First-principles data

Q: What does hybrid DFT (HSE06) give for TiTa2Mo3 [Cmm2]?
A: The density of electronic states g(E) within roughly 0.2 eV on either side of the Fermi level is 0.810 states/eV per atom.

Q: What does DFT (LDA) give for CaMgZn2Al [I-4m2] (-0.75% biaxial strain in the (001) plane)?
A: The density of electronic states g(E) within roughly 0.2 eV on either side of the Fermi level is 0.504 states/eV per atom.

Q: What does HSEsol+SOC give for WCu2Ni [Pmmm] (in the WPt2Ni lattice)?
A: The density of electronic states g(E) within roughly 0.2 eV on either side of the Fermi level is 0.500 states/eV per atom and the mean Fermi velocity ⟨v_F⟩ is 3.901 10⁵ m/s.

Task: estimate the DFT (PBEsol) result for YCoSi [P4/nmm].
Answer: density of electronic states g(E) within roughly 0.2 eV on either side of the Fermi level 0.953 states/eV per atom, spin polarisation near the Fermi level 8.45 %, VRH shear modulus G 54.29 GPa, aggregate Young's modulus Y (VRH) 138.2 GPa, elastic stiffness c11 190.2 GPa and elastic stiffness c12 52.22 GPa